Computed values

According to DFT (PBEsol), cubic TiFeIrZn (space group F-43m, no. 216) (moments at tetrahedral angles) has a magnetic moment of 0.00 μB per atom.